DFT results

Neutral v(O) (next to 1 Ga) in Cu1 Ga1 In1 O4 (R3m, No. 160) (28-atom supercell, referenced to the pure elements) was studied in MACE-MPA-0 (machine-learned potential), where its formation energy equals 3.05 eV.